DFT results

Q: What does r2SCAN+rVV10 shifted to the HSE06 gap give for RbY2InS4 (P-6m2, No. 187)?
A: The static index of refraction (electronic only) is 2.43, the electronic dielectric constant is 5.91, the refractive index at 589 nm is 2.61, the long-wavelength birefringence is 0.010, the refractive-index anisotropy at 589 nm is 0.006 and the absorption threshold for vertical transitions at α = 1 μm⁻¹ is 3.04 eV.

Q: What does r2SCAN give for Y2Au3Al4Si (P-4m2)?
A: The E_f is -0.69 eV per atom.

Task: estimate the r2SCAN result for LaNi3ZnAl (P2/m, No. 10).
Answer: elastic shear modulus 47.3 GPa, Young modulus 125 GPa, Poisson's ratio 0.32, density 7.26 g/cm3, bulk modulus 118 GPa and universal anisotropy 0.40

Q: What does r2SCAN give for ZnH2C4O4 (C2/c, No. 15)?
A: The elastic constant C46 is 1.9 GPa.

Task: estimate the HSE06 result for BaSnS3 (Cmcm, No. 63).
Answer: theoretical direct band gap 0.85 eV, bandgap calculated with spin–orbit coupling (SOC) 0.84 eV and theoretical Eg^dir (with SOC) 0.84 eV

Task: estimate the r2SCAN+rVV10 result for PbAcAgS3 (P2_1/m, No. 11).
Answer: electric field gradient (EFG) Vzz at silver nuclei 3.88 ×10²¹ V/m², quadrupole asymmetry parameter for silver 0.56, electric field gradient (EFG) Vzz at lead nuclei -12.3 ×10²¹ V/m², quadrupole asymmetry parameter for lead 0.07, electric field gradient (EFG) Vzz at actinium nuclei -12.5 ×10²¹ V/m² and quadrupole asymmetry parameter for actinium 0.90

Q: What does r2SCAN give for Mg5Ni2Ga12 (Cmmm, No. 65)?
A: The volume-normalised absorption cross-section of a small spherical particle in water over 400–700 nm is 8.3 μm²/μm³ and the volume-normalised absorption cross-section of a small spherical particle in water over 700–1350 nm is 2.6 μm²/μm³.

Task: estimate the r2SCAN result for SrRh2InSi (P4/nmm, No. 129).
Answer: mean atomic volume 19.4 A^3/atom

Q: What does r2SCAN give for TaPd5Au2 (I4/mmm, No. 139)?
A: The absorptive part of the interband relative permittivity at 0.5 eV is 45, the absorptive part of the interband relative permittivity at 0.75 eV is 30, the absorptive part of the interband relative permittivity at 1 eV is 35, the absorptive part of the interband relative permittivity at 1.25 eV is 34, the absorptive part of the interband relative permittivity at 1.5 eV is 36 and the absorptive part of the interband relative permittivity at 2 eV is 38.

Task: estimate the r2SCAN+rVV10 result for TiO(IO3)2 (Cmc2_1, No. 36).
Answer: electron effective mass 1.40 m_0

Q: What does r2SCAN give for Ni6Au2NS (R-3m)?
A: The wavelength of the reflectance dip is 470 nm and the dip reflectance is 39 %.

Task: estimate the r2SCAN+rVV10 result for SrMgBi2 (I4/mmm, No. 139).
Answer: spectral width of the indefinite-permittivity range 1.29 eV and average interband contribution to Im(ε) in the 800–2500 nm range 3.6

Task: estimate the r2SCAN result for Sr8Rh2P (C2/m, No. 12).
Answer: elastic shear modulus 10.6 GPa, Young modulus 27.6 GPa, Poisson's ratio 0.30, density 3.55 g/cm3, bulk modulus 23.0 GPa and universal anisotropy 1.0

Q: What does r2SCAN give for SrGe6N8 (Imm2)?
A: The elastic shear modulus is 72.8 GPa, the Young modulus is 181 GPa, the Poisson's ratio is 0.25, the density is 5.17 g/cm3, the bulk modulus is 118 GPa and the universal anisotropy is 0.30.

Q: What does r2SCAN give for LiTl2IrO6 (C2/m)?
A: The magnetic moment at the Ir site is 0.80 μ_B.

Task: estimate the r2SCAN result for Tutton salt Tl2Mg(SO4)2·6H2O.
Answer: mh* (19° from c*) 5.1 m_0, hole eff. mass (b direction) 7.9 m_0 and hole effective mass mh* at 19° from [100] 7.9 m_0